First-principles data

Within HSE, In2GaAlSb4 [P-4m2] is found to have a calculated min. direct gap of 0.376 eV. Ga3Al4P2As5 [Cm] (biaxially strained by -1% in the (010) plane) was studied in r2SCAN+rVV10, where its calculated min. direct gap equals 1.938 eV. Within HSE06@PBE, sinoite (Si2N2O) is found to have a calculated min. direct gap of 6.604 eV. Within r²SCAN, LaBiAl2O6 [I-42m] is found to have a calculated min. direct gap of 3.101 eV.